Calculated properties

an isolated pair of neutral N and Si atoms (lowest electronic state found, head-on collision, by centre-of-mass energy) was studied in scalar-relativistic PBE0 (remark: not checked against measurements), where its turning-point distance for a collision energy of 1 eV equals 1.222 Å, its turning-point distance for a collision energy of 3 eV equals 1.182 Å, its turning-point distance for a collision energy of 10 eV equals 1.086 Å, its turning-point distance for a collision energy of 30 eV equals 0.939 Å, its turning-point distance for a collision energy of 100 eV equals 0.698 Å and its turning-point distance for a collision energy of 300 eV equals 0.4822 Å.

Within scalar-relativistic r2SCAN, an isolated pair of neutral Na and Rh atoms (lowest electronic state found, head-on collision, by centre-of-mass energy) (remark: not checked against measurements) is found to have a turning-point distance for a collision energy of 1000 eV of 0.4948 Å and a turning-point distance for a collision energy of 3000 eV of 0.3265 Å.

the isolated neutral Y–W diatomic system (lowest electronic state found, head-on collision, by centre-of-mass energy) was studied in scalar-relativistic CCSD(T) (remark: not checked against measurements; lacks spin-orbit coupling, which matters here; less sure, as one determinant describes the pair poorly), where its turning-point distance for a collision energy of 1 eV equals 1.859 Å.

the isolated neutral Te–Pb diatomic system (lowest electronic state found, head-on collision, by centre-of-mass energy) was studied in scalar-relativistic CCSD(T) (remark: not checked against measurements), where its turning-point distance for a collision energy of 300 eV equals 1.051 Å.

Within scalar-relativistic PBE0, an isolated pair of neutral Sr and Mo atoms (lowest electronic state found, head-on collision, by centre-of-mass energy) (remark: not checked against measurements) is found to have a turning-point distance for a collision energy of 1 eV of 2.327 Å, a turning-point distance for a collision energy of 3 eV of 1.984 Å, a turning-point distance for a collision energy of 10 eV of 1.678 Å, a turning-point distance for a collision energy of 30 eV of 1.435 Å, a turning-point distance for a collision energy of 100 eV of 1.155 Å and a turning-point distance for a collision energy of 300 eV of 0.908 Å.

Within scalar-relativistic r2SCAN, an isolated pair of neutral Tc and Ru atoms (lowest electronic state found, head-on collision, by centre-of-mass energy) (remark: not checked against measurements) is found to have a turning-point distance for a collision energy of 1000 eV of 0.683 Å and a turning-point distance for a collision energy of 3000 eV of 0.4843 Å.

the isolated neutral Ne–La diatomic system (lowest electronic state found, head-on collision, by centre-of-mass energy) was studied in scalar-relativistic Hartree-Fock (remark: not checked against measurements), where its turning-point distance for a collision energy of 1 eV equals 2.290 Å, its turning-point distance for a collision energy of 3 eV equals 1.959 Å, its turning-point distance for a collision energy of 10 eV equals 1.613 Å, its turning-point distance for a collision energy of 30 eV equals 1.292 Å, its turning-point distance for a collision energy of 100 eV equals 0.979 Å and its turning-point distance for a collision energy of 300 eV equals 0.749 Å.

the isolated neutral Zn–Cs diatomic system (lowest electronic state found, head-on collision, by centre-of-mass energy) was studied in scalar-relativistic PBE0 (remark: not checked against measurements), where its turning-point distance for a collision energy of 1 eV equals 2.722 Å, its turning-point distance for a collision energy of 3 eV equals 2.241 Å, its turning-point distance for a collision energy of 10 eV equals 1.795 Å, its turning-point distance for a collision energy of 30 eV equals 1.457 Å, its turning-point distance for a collision energy of 100 eV equals 1.135 Å and its turning-point distance for a collision energy of 300 eV equals 0.889 Å.

Within scalar-relativistic LDA, the isolated neutral Ca–Ba diatomic system (lowest electronic state found, head-on collision, by centre-of-mass energy) (remark: not checked against measurements) is found to have a turning-point distance for a collision energy of 1 eV of 2.535 Å, a turning-point distance for a collision energy of 3 eV of 2.184 Å, a turning-point distance for a collision energy of 10 eV of 1.835 Å, a turning-point distance for a collision energy of 30 eV of 1.510 Å, a turning-point distance for a collision energy of 100 eV of 1.160 Å and a turning-point distance for a collision energy of 300 eV of 0.872 Å.

Within scalar-relativistic CCSD(T), the isolated neutral F–Pt diatomic system (lowest electronic state found, head-on collision, by centre-of-mass energy) (remark: not checked against measurements) is found to have a turning-point distance for a collision energy of 1000 eV of 0.507 Å and a turning-point distance for a collision energy of 3000 eV of 0.3453 Å.

Within scalar-relativistic ωB97M-V, the isolated neutral P–Ca diatomic system (lowest electronic state found, head-on collision, by centre-of-mass energy) (remark: not checked against measurements) is found to have a turning-point distance for a collision energy of 1000 eV of 0.441 Å and a turning-point distance for a collision energy of 3000 eV of 0.2825 Å.

the isolated neutral Cu–Sb diatomic system (lowest electronic state found, head-on collision, by centre-of-mass energy) was studied in scalar-relativistic Hartree-Fock (remark: not checked against measurements), where its turning-point distance for a collision energy of 1 eV equals 2.065 Å, its turning-point distance for a collision energy of 3 eV equals 1.890 Å, its turning-point distance for a collision energy of 10 eV equals 1.632 Å, its turning-point distance for a collision energy of 30 eV equals 1.377 Å, its turning-point distance for a collision energy of 100 eV equals 1.106 Å and its turning-point distance for a collision energy of 300 eV equals 0.875 Å.

Within scalar-relativistic Hartree-Fock, the isolated neutral Mg–S diatomic system (lowest electronic state found, head-on collision, by centre-of-mass energy) (remark: not checked against measurements) is found to have a turning-point distance for a collision energy of 1 eV of 1.806 Å, a turning-point distance for a collision energy of 3 eV of 1.672 Å, a turning-point distance for a collision energy of 10 eV of 1.443 Å, a turning-point distance for a collision energy of 30 eV of 1.157 Å, a turning-point distance for a collision energy of 100 eV of 0.830 Å and a turning-point distance for a collision energy of 300 eV of 0.603 Å.

an isolated pair of neutral Si and In atoms (lowest electronic state found, head-on collision, by centre-of-mass energy) was studied in scalar-relativistic ωB97M-V (remark: not checked against measurements), where its turning-point distance for a collision energy of 1000 eV equals 0.544 Å and its turning-point distance for a collision energy of 3000 eV equals 0.3691 Å.

Within scalar-relativistic ωB97M-V, an isolated pair of neutral He and Zn atoms (lowest electronic state found, head-on collision, by centre-of-mass energy) (remark: not checked against measurements) is found to have a turning-point distance for a collision energy of 1 eV of 1.825 Å, a turning-point distance for a collision energy of 3 eV of 1.411 Å, a turning-point distance for a collision energy of 10 eV of 1.057 Å, a turning-point distance for a collision energy of 30 eV of 0.804 Å, a turning-point distance for a collision energy of 100 eV of 0.555 Å and a turning-point distance for a collision energy of 300 eV of 0.3698 Å.

the isolated neutral C–Sc diatomic system (lowest electronic state found, head-on collision, by centre-of-mass energy) was studied in scalar-relativistic MP2 (remark: not checked against measurements), where its turning-point distance for a collision energy of 1 eV equals 1.312 Å, its turning-point distance for a collision energy of 3 eV equals 1.242 Å, its turning-point distance for a collision energy of 10 eV equals 1.097 Å, its turning-point distance for a collision energy of 30 eV equals 0.924 Å, its turning-point distance for a collision energy of 100 eV equals 0.718 Å and its turning-point distance for a collision energy of 300 eV equals 0.523 Å.